DFT results

Compound, Symmetry, Method, Remark, Calculated Eg [eV]
VPd5As, "P4/mmm, no. 123", HSE06, doubtful: the cell isn't fully relaxed, 0.00